First-principles data

## C4Si3Sn (space group P-43m, no. 215), +1.6% uniaxial strain parallel to [111]
GW (G0W0 from PBE) results
theoretical Eg: 2.33 eV

## N3NbV2 (space group P-3m1, no. 164)
PBEsol results
mass density: 7.157 g/cm3
mean nearest-neighbor separation: 2.073 Å
lattice parameter a: 2.953 Å
lattice parameter c: 7.274 Å
average V-site bond length (6 nearest neighbors): 2.053 Å

## Ga4PAs3 (space group P3m1)
PBE results
formation energy: -0.35 eV atom⁻¹

## CGeN2O (space group P2_1, no. 4), +1.5% shear, axes [100] and [010]
HSE06@PBE results
theoretical Eg: 5.40 eV

## AlBN2 (space group Pmn2_1, no. 31)
LDA results
mean atomic volume: 7.8 Å³ per atom

## Au2Th (space group P6/mmm, no. 191), at a pressure of 3 GPa
r²SCAN results
lowest ω_opt(Γ) (< 0 if imaginary): 66.28 1/cm

## HfO5W (space group I4mm, no. 107)
PBE results
electron effective mass m*: 0.47 m_0

## thenardite (anhydrous sodium sulfate), +1% uniaxial strain parallel to [100]
LDA results
theoretical minimum direct band gap: 5.252 eV

## WMoO6 (space group Amm2), at 3 GPa
vdW-DF2 results
mean atomic volume: 14.6 Å³ per atom

## cadmium(II) chloride (space group R-3m, no. 166), under biaxial strain of +1% in the (0001) plane
PBE+D3(BJ) results
energy difference ΔE with respect to the unstrained lattice: 0.732 meV/atom
average in-plane stress (σxx + σyy)/2 (tensile > 0): 0.628 GPa

## zincblende GeSn
GFN1-xTB (tight binding) results
incompressibility: 65 GPa

## Mg5O6Zn (space group C2/m, no. 12), under biaxial strain of +2% in the (001) plane, other dimensions fixed
PBE results
mean nearest-neighbor separation: 2.150 Å
d_min(Zn–first shell): 2.179 Å
longest Zn bond length in the first coordination shell: 2.198 Å

## stannic oxide (space group Fddd, no. 70)
r²SCAN results
lattice parameter a: 5.665 Å
b: 11.30 Å
lattice parameter c: 17.22 Å
mass density: 3.631 g/cm3
mean nearest-neighbor separation: 1.925 Å
shortest Sn nearest-neighbor distance: 1.916 Å
observed: SnO2 (cassiterite, P42/mnm): density 6.99 g/cm³ (gem-quality mineral)

## Ge4Pb3Sn (space group Pmm2, no. 25)
PBEsol results
mean atomic volume: 30.7 Å³ per atom

## 6H-SiC (space group P63mc), started as P63mc (form 1)
HSE06+D4 results
theoretical Eg: 2.94 eV
observed: band gap 3.02 eV (6H)

## AlCoZn (space group F-43m, no. 216)
MACE-MPA-0 (machine-learned potential) results
longitudinal wave speed cL in a polycrystal: 5.032 km s⁻¹
S-wave velocity of the polycrystalline material: 2.069 km s⁻¹
θD^el: 282.4 K

## CaIn10Rh2Zr (space group Pmmm, no. 47), [001] axis strained by -3.6%, remaining dimensions unchanged
PBE results
electronic density of states near the Fermi level (within about 0.4 eV): 0.395 states/eV per atom
energy difference ΔE with respect to the unstrained lattice: 11.48 meV/atom
uniaxial stress (tension positive): -4.656 GPa

## CdMgSe2 (space group P3m1, no. 156)
PBE results
electron effective mass m*: 0.13 m_0

## CdMg2Te6W (space group I4/m, no. 87)
LDA results
remark: doubtful: it includes the strain energy of another functional's geometry
formation energy: 0.07 eV atom⁻¹

## Br2CsRb (space group P4/mmm, no. 123), with the lattice vectors of CsRbCl2
PBE+D3(BJ) results
remark: doubtful
hole effective mass mh* harmonically averaged over directions: 1.221 m_0

## tetragonal barium dioxide (space group I4/mmm, no. 139), [100] axis strained by +2%, remaining dimensions unchanged
PBEsol results
mean nearest-neighbor separation: 1.865 Å
d_min(O–first shell): 1.479 Å
longest O bond length in the first coordination shell: 1.479 Å

## SSb2Te2 (space group P3m1, no. 156), under biaxial strain of -3.6% in the (0001) plane
PET-MAD-S 1.6+D3(BJ) (machine-learned potential) results
energy difference ΔE with respect to the unstrained lattice: 18.59 meV/atom
average in-plane stress (σxx + σyy)/2 (tensile > 0): -2.829 GPa

## BiSbTe3, 2D sheet, -0.5% equibiaxial in-plane strain
PBEsol results
electron affinity: 4.29 eV

## Pb2Mn2Te5 (space group P-3m1)
r2SCAN+rVV10 results
magnetization M: 0.91 μ_B/atom

## Sc4YN5 (space group I4/mmm)
PBEsol results
mean atomic volume: 11.9 Å³ per atom

## TaNbP4 (space group Cm), +2.4% uniaxial strain along [100]
PBEsol results
lattice parameter a: 9.037 Å
b: 3.236 Å
lattice parameter c: 7.480 Å
mass density: 6.959 g/cm3
mean nearest-neighbor separation: 2.465 Å
d_min(Nb–first shell): 2.556 Å

## GaInP2 (space group P3m1, no. 156), under biaxial strain of +1.5% in the (0001) plane
vdW-DF results
energy difference ΔE with respect to the unstrained lattice: 4.490 meV/atom
average in-plane stress (σxx + σyy)/2 (tensile > 0): 1.829 GPa

## CdMnS2 (space group P3m1, no. 156), with the lattice vectors of CdMnSe2
PBE results
theoretical Eg: 0.43 eV
observed: unstrained Mn0.5Cd0.5S (alloy): optical gap 2.24 eV (powder, direct-gap plot, (αhν)^2, diffuse reflectance Tauc plot)

## Ni5Sr (space group P6/mmm, no. 191)
PBEsol results
magnetization M: 0.36 μ_B/atom

## SnGeSi4 (space group Imm2)
GFN1-xTB (tight binding) results
mean atomic volume: 23.9 Å³ per atom

## Al3GaN4 (space group P-43m, no. 215), at a pressure of 8 GPa
PBEsol results
remark: without LO-TO splitting
top zone-centre optical mode: 735 1/cm

## gallium orthovanadate (space group P-42_1m, no. 113)
PBEsol results
remark: doubtful
hole effective mass mh* harmonically averaged over directions: 3.070 m_0